crystal	space group	method	remark	highest zone-center phonon frequency [cm-1]
CsHg2GaTe4	I222	PET-OMat-S (machine-learned potential)	without LO-TO splitting	195
ordered Cd$_{0.8}$Zn$_{0.2}$Te	I-4, tetragonal	PBEsol	without LO-TO splitting	172